{"compound": "N interstitial at the Σ5 (310)[001] symmetric tilt GB of CsCl-structured RuAl", "system": "areal solute density 1.18 atoms/nm²", "method": "DFT (PBEsol)", "remark": "not checked against measurements", "energy of segregation from the same kind of site in bulk RuAl to the most stable site (negative if bound) [eV]": -0.68}